Relaxed structures from a DFT study of these cases:
- a (101) superlattice of rutile TiO2 and GeO2; 2 and 2 cation planes in turn, stress-free
- rutile GeO2; stress-free

They can include metastable forms, forms that only their symmetry keeps from distorting, and reference structures, such as a clean host or a free molecule. Many lattices were held, and may come from another functional. Learned potentials proposed many of the starting structures, and made any amorphous part.

A crystal, started in the rutile structure (GeTiO4), relaxed in PBEsol with the lattice free:
{"group": "P2_1/c", "cell": {"a": 9.883, "b": 4.502, "c": 5.369, "beta": 95.78}, "sites": [["Ge", "4e", 0.1213, 0.5019, 0.3715], ["O", "4e", 0.0482, 0.195, 0.143], ["O", "4e", 0.1958, 0.7006, 0.105], ["O", "4e", 0.2911, 0.1879, 0.8952], ["O", "4e", 0.4534, 0.6944, 0.8489], ["Ti", "4e", 0.3695, 0.5006, 0.0958]]}

A crystal, started in the rutile structure (GeTiO4), relaxed in r2SCAN+rVV10 with the lattice free:
{"group": "P2_1/c", "cell": {"a": 9.875, "b": 4.487, "c": 5.354, "beta": 95.93}, "sites": [["Ge", "4e", 0.1208, 0.502, 0.3716], ["O", "4e", 0.0483, 0.1954, 0.1436], ["O", "4e", 0.1948, 0.7013, 0.105], ["O", "4e", 0.2905, 0.1877, 0.897], ["O", "4e", 0.4526, 0.6949, 0.8494], ["Ti", "4e", 0.3693, 0.501, 0.0999]]}

A crystal, started in the rutile structure (GeTiO4), relaxed in LDA with the lattice free:
{"group": "P2_1/c", "cell": {"a": 9.817, "b": 4.458, "c": 5.32, "beta": 95.92}, "sites": [["Ge", "4e", 0.1212, 0.5019, 0.3708], ["O", "4e", 0.0484, 0.1955, 0.1433], ["O", "4e", 0.1955, 0.7012, 0.1038], ["O", "4e", 0.2912, 0.188, 0.8949], ["O", "4e", 0.4535, 0.6959, 0.8488], ["Ti", "4e", 0.3698, 0.501, 0.098]]}
